First-principles data

Compound; Space group; Functional; Bulk modulus B_0 [GPa]
TiIrCuIn; F-43m; optPBE-vdW; 155
In1 S1 Se1; C2/m; r2SCAN+D3(BJ); 49